Crystal  Space group  System  Theory  Remark  Result
wurtzite aluminum nitride  -  Zr<sub>Al</sub>–Zr<sub>Al</sub> pair, most stable geometry for each charge state  DD-r²SCAN  not checked against measurements  relaxation volume for q = -1, E<sub>F</sub> at the VBM 19.3 Å^3; relaxation volume ΔV<sub>rel</sub> of the -1 charge state, Fermi energy at the conduction band edge 12.3 Å^3; rate of change of the formation energy with equibiaxial tensile strain in (001), charge -1, Fermi level at the top of the valence band -721 meV/%; dE_f/dε for uniaxial stress ∥ [100] (ε > 0 in tension, q = -1, E<sub>F</sub> = E<sub>VBM</sub>, min. over orientations) -289 meV/%; formation energy change per unit tensile strain under [100] uniaxial stress, highest value over orientations, q = -1, E<sub>F</sub> at the valence band maximum -241 meV/%
surface reaction Rh(CH<sub>3</sub>)(PF<sub>3</sub>)<sub>2</sub>_ads → Rh(PF<sub>3</sub>)<sub>2</sub>_ads + CH<sub>3</sub>_ads over Rh(100)  -  -  RPBE//rev-vdW-DF2  this method puts whole depositions too far uphill; a bond is so stretched that an adsorbate may be little more than its pieces; a ligand is bound by another atom than usual  reaction energy relative to isolated adsorbed species, without coadsorbate interactions 0.15 eV
a-InGaZnO (In:Ga:Zn = 1:1:2)  -  Zn atom (bonded to 4 O; to 3 O without the defect; 3.65 Å from the defect) at an O vacancy (charge +2; the missing O was bonded to 4 Zn; nearest metals Zn at 2.2 Å, Zn at 2.5 Å, Zn at 2.6 Å, Ga at 3.3 Å and Ga at 3.6 Å)  LAK on r²SCAN geometries  such values missed their lab check; a learned potential made the glass; the sign means little, as η is near 1  QCC C_Q for Zn-67 32.9 MHz
interstitial O in amorphous In-Zn oxide (In:Zn = 5:1)  -  at a site where it rests at charge 0 as a peroxide ion, with O bonded to Zn at 1.95 Å, In at 2.36 Å, and O bonded to Zn at 2.12 Å, In at 2.15 Å  hybrid DFT (HSE06)  a learned potential made the glass; not checked against measurements, and a related check on crystals missed; a single hole may be bound too weakly; one site in one model; includes a lasting rearrangement of the glass  correlation energy U -1.09 eV
β-ZrF<sub>4</sub> (100) surface  -  top Zr atom (originally bonded to 6 F) carrying 2 N2H4, cell area 1.54 nm²  r²SCAN+rVV10  a state may be metastable  Bader net atomic charge (NAC) of Zr 2.79 e; total ligand charge from Bader analysis 0.37 e; outward atomic displacement of Zr 0.20 Å; shortest surface bond of the Zr atom 2.11 Å; number of bonds anchoring the zirconium atom to the surface that remain 5
reaction TaHCp2(NH)* → TaHCp2* + NH* on N-terminated ε-TaN(10-11)  -  -  harmonic transition-state theory on optB88-vdW//rev-vdW-DF2  the same calculation in rev-vdW-DF2 missed its lab check on barriers  log10 of the rate constant of the forward reaction in s⁻¹ at 200 °C 6.3; log10 of the rate constant of the forward reaction in s⁻¹ at 300 °C 7.5; log10 of the rate constant of the forward reaction in s⁻¹ at 400 °C 8.4
cubic scandium oxide  Ia-3  Gd<sub>Sc</sub>, Wyckoff 24d, CN = 6 (O), d<sub>avg</sub> = 2.12 Å  hybrid DFT (HSE06)  a further charge may be stable  sole stable charge state 0.00 e
chlorine interstitial defect in amorphous In-Ga-Zn oxide of metal composition In:Ga:Zn = 5:1:3  -  averaged over sites  HSE06 (relaxed in HSE06) + transition-state theory with r²SCAN prefactors  a learned potential made the glass; not checked against measurements; a lower hop is often missed; one hop doesn't show how mobile it is  log10 of the lowest-barrier hop rate per second, charge -1, Cl moving to another site, at 100 °C -8.2; log10 of the lowest-barrier hop rate per second, charge -1, Cl moving to another site, at 250 °C -2.0; log10 of the lowest-barrier hop rate per second, charge -1, Cl moving to another site, at 400 °C 1.5
cation–anion codoped Pca2₁ ZrO<sub>2</sub> (Y on 6.25% of cation sites, Cl on 3.12% of anion sites)  -  fully relaxed (zero stress), one Zr<sub>30</sub>Y<sub>2</sub>O<sub>62</sub>Cl<sub>2</sub> SQS realization, single ferroelectric domain, Voigt axes 1 ∥ long lattice vector and 3 ∥ P counted from fluorite  DFT (r2SCAN)  not checked against measurements  piezoelectric strain coefficient d<sub>33</sub> -3.2 pm/V; piezoelectric strain coefficient d<sub>31</sub> -4.2 pm/V; piezoelectric strain coefficient d<sub>32</sub> -3.7 pm/V; piezoelectric strain coefficient d<sub>15</sub> -4.2 pm/V; piezoelectric strain coefficient d<sub>24</sub> 8.4 pm/V; effective thin-film piezoelectric constant d33,f, clamped in plane, along c -5.49 pm/V
breaking of the germanium-germanium bond in Ge(GeH<sub>3</sub>)<sub>2</sub>(OH)-GeH<sub>3</sub> (a molecular model of germanium) by the NH<sub>2</sub>O⁻ ion in water  -  extra explicit waters: 3, etchant: 1 M, mechanism: associative  ωB97M-V/SMD//B3LYP-D4  this method missed its lab check  G<sub>rel</sub> of the reactant complex (RC) at 25 °C, with the infinitely separated reactants set to zero 3.6 kJ mol⁻¹; Gibbs free energy of the first transition state (Ge-O bond formation and H transfer) relative to the separated reactants at 25 °C 21.5 kJ mol⁻¹; free energy of intermediate 1 (adduct) at 25 °C with respect to the separated reactants 11.7 kJ mol⁻¹; Gibbs energy of the 2nd intermediate with respect to the infinitely separated reactants at 25 °C (bond ruptured, new group attached to the centre) 46.9 kJ mol⁻¹; relative Gibbs energy of the third transition state (hydrogen transfer, 25 °C, separated reactants = 0) 78.9 kJ mol⁻¹; free energy of the product complex with respect to the isolated reactants at 25 °C 7.7 kJ mol⁻¹
Si(100)-(2×1):F with one F on each dimer atom  -  etch step (*Si)SiF3 + Cl(g) → *Si• + SiClF3(g) (Cl• breaking the last Si-Si back bond; once the site has reacted with 2 F2), cell area 1.18 nm²  transition-state theory on HSE06-D3(BJ)//r²SCAN+rVV10  this method missed its lab check on barriers; a barrierless path may exist; its electronic state is in doubt; semilocal DFT tends to lower or remove radicals' barriers; without the halogen atom's spin-orbit coupling  log10 of the rate of passing over the activation barrier in s⁻¹ per available site, gas reactant at 1 Torr, 25 °C -0.3; log10 of the rate of passing over the activation barrier in s⁻¹ per available site, gas reactant at 1 Torr, 250 °C 1.6; log10 of the rate of passing over the activation barrier in s⁻¹ per available site, gas reactant at 1 Torr, 600 °C 2.8
the reaction H2* → 2 H* on Al-terminated Al3Ti(110) precovered with 11.4 Cl per nm²  -  1.4 nm² cell  RPBE//rev-vdW-DF2  the surface itself rearranges; an adsorbed state may be short-lived; the layer has a lower arrangement that the search missed; the barrier may be far too high, as the path may not begin at the reactant's lowest pose; may include a further rebuilding of the surface; a lower path may have been missed; DFT didn't follow the whole path  E<sub>a</sub> from the adsorbed reactant 1.03 eV
a free-standing (001) film of 6 cation layers cut from monoclinic (P21/c) Hf0.5Zr0.5O2  -  Hf and Zr in alternate planes, 2×1 cell, bare, doped with 1 Ti for Hf per 53 Å² cell, dopants in the outermost cation layer at the face with the lower vacuum level before doping  r²SCAN+rVV10  not checked against measurements; includes a lasting rearrangement of the host; the k-mesh can miss a band edge  vacuum level minus VBM at the face whose vacuum level was higher before doping 7.59 eV; IE at the face with the lower vacuum level in the undoped film 7.47 eV; electron affinity at the face with the higher vacuum level before doping 4.26 eV; χ at the face whose vacuum level was lower before doping 4.14 eV; calculated VBM–CBM gap (counting any surface states) 3.3 eV
α-AlF<sub>3</sub>(01-12) with one extra AlF<sub>3</sub> formula unit  -  ligand transfer F* + HI → I* + HF, which hands I to the added Al atom (originally bonded to 5 F), cell area 1.92 nm²  ωB97M-V//r²SCAN+rVV10  r2SCAN+rVV10 missed its lab check on barriers; the barrier may be largely the molecule's release from another site  reaction barrier with respect to the adsorbed reactant 1.66 eV; transition-state energy relative to the separated reactants 0.86 eV; backward barrier from the adsorbed product state 0.88 eV
Ta(CH<sub>3</sub>)<sub>3</sub>Cl<sub>2</sub>* → Ta(CH<sub>3</sub>)<sub>3</sub>Cl* + Cl* step on Al-terminated Al<sub>3</sub>Ta(110) at a CH<sub>3</sub>CH(CH<sub>2</sub>)CH<sub>3</sub> precoverage of 3.6 nm⁻²  -  A = 1.4 nm²  rev-vdW-DF2  the barrier may be too high, as the path starts above the reactants' lowest state; the saddle has no imaginary mode on a rigid slab; the layer rearranges into a higher form than its reference, and a lower one may exist  Ta-Cl separation at the saddle point for the dissociating bond 4.01 Å; net atomic Bader charges summed over the adsorbate in the transition state -0.45 e; change in forward activation energy on including zero-point energy -0.10 eV
a-SiO<sub>2</sub> with OH (reconstructed) + 1.4 HCl nm⁻²  -  recoil ejection of H2O from the surface, H<sub>2</sub>O launched outward along the normal with 1.096 eV, all its atoms at one velocity, no covalent anchoring, O sitting 2.30 Å lower than the highest atom, cell area 1.45 nm², 0 K, one run  r²SCAN molecular dynamics  may be off, as the trajectory didn't conserve energy well; a learned potential made the glass  greatest atomic displacement in the substrate at the instant the recoiling H<sub>2</sub>O escapes 1.03 Å